{"formula": "rubidium barium tantalum oxide RbBa2TaO5", "sg": "Immm", "case": "(100) surface plane, film thickness 6.1 Å", "xc": "HSE03", "electron affinity [eV]": 1.2}
{"formula": "(010)-oriented ordered PbS0.2Se0.4Te0.4 surface", "sg": "C2/m", "case": "film thickness 8.8 Å", "xc": "DFT-PBEsol", "electron affinity [eV]": 3.8}
{"formula": "(100)-oriented As2CaO8V surface", "sg": "C2/m", "case": "film thickness 4.0 Å", "xc": "hybrid DFT (HSE06)", "electron affinity [eV]": 6.2}
{"formula": "silver tetraiodocadmate (Ag2CdI4)", "sg": "I-42m", "case": "(101) surface plane, film thickness 22.7 Å", "xc": "HISS", "electron affinity [eV]": 3.6}
{"formula": "LiCN4H2O", "case": "sheet", "xc": "r2SCAN+D4", "electron affinity [eV]": 1.3}
{"formula": "(100)-oriented ordered Sr0.5Ca0.5Te2 surface", "sg": "P4/nbm", "case": "film thickness 3.4 Å", "xc": "DFT (r2SCAN)", "electron affinity [eV]": 3.8}
{"formula": "sodium lithium lanthanum phosphide NaLi2LaP2", "sg": "P-3m1", "case": "(11-20) surface plane, film thickness 4.3 Å", "xc": "hybrid DFT (HSE06)", "electron affinity [eV]": 2.2}
{"formula": "silver tin telluride Ag2SnTe3", "sg": "Fdd2", "case": "(010) surface plane, film thickness 20.3 Å", "xc": "PBEsol+D3(BJ)", "electron affinity [eV]": 4.6}
{"formula": "lanthanum cobalt nitride LaCoN3", "sg": "P-1", "case": "(100) surface plane, film thickness 8.1 Å", "xc": "hybrid DFT (HSE06)", "electron affinity [eV]": 1.8}
{"formula": "magnesium telluride (MgTe)", "sg": "R-3m", "case": "sheet, 4 monolayers", "xc": "rVV10", "electron affinity [eV]": 3.5}
{"formula": "(001)-oriented ordered Sn0.5Ge0.25Si0.25 surface", "sg": "P21/m", "case": "film thickness: 7.0 Å, termination: H", "xc": "DFT (r2SCAN)", "electron affinity [eV]": 3.8}
{"formula": "SrHOI", "sg": "Pnma", "case": "(010) surface, 4.2 Å film", "xc": "hybrid DFT (HSE06)", "electron affinity [eV]": 1.6}